Computed values

r²SCAN predicts that SrN3Br [P2_1/m] has a calculated band gap of 4.4 eV.
HSE predicts that KGaSe2 [I4/mcm] (cell parameters taken from KGaPo2) has a calculated Eg (direct) of 2.220 eV.
DD-r²SCANH predicts that BaMg2O3 [Immm] has a calculated band gap of 6.0 eV.
HSE06+D3 predicts that MgSe (magnesium selenide) [P4/nmm] (remark: doubtful: two programs disagree under rev-vdW-DF2) has a c-axis length of 4.487 Å.
GGA-PBEsol gives CrIr3 [Pm-3m] (+1.5% (110) biaxial strain, out-of-plane dimension fixed) a density of states within about 0.2 eV of the Fermi energy of 0.738 states/eV per atom, an average vF of 5.493 10⁵ m/s, a spin polarization around the Fermi energy of 41.55 %, a maximum atom-resolved spin moment of 1.728 μ_B, an E(ε) − E(0) of 15.74 meV atom⁻¹ and an avg. in-plane stress (+ = tension) of 11.96 GPa.
PET-MAD-S 1.6 (machine-learned potential) gives ordered Cs0.5Rb0.5K2TeH [I4/mmm] a formation energy per atom of -0.8 eV per atom.
LDA (VWN) predicts that 1T-palladium ditelluride has a density of states within about 0.2 eV of the Fermi energy of 0.489 states/eV per atom and an average vF of 6.326 10⁵ m/s.
HSE gives PbN3Cl [P2_1/m] (uniaxial ε_[001] = +2.4%, ε⊥ = 0) a calculated Eg (direct) of 3.861 eV.